Calculated properties

[PET-OMAD-S (machine-learned potential)] Au2Cu3 (C2/m): bulk modulus B = 155 GPa
[HSE] Os4Ni5 (No. 139): mean atomic volume = 12 A^3/atom
[mBEEF] IrAl8 (No. 139), under 5 GPa pressure: mean atomic volume = 14 A^3/atom
[SOGGA] CdBH5 (C2/c), -1.5% biaxial strain in the (001) plane: orientationally averaged effective hole mass (harmonic average) = 0.780 m_0, ΔE vs. the undeformed cell = 0.748 meV atom⁻¹, average in-plane stress (σxx + σyy)/2 (tensile > 0) = -0.616 GPa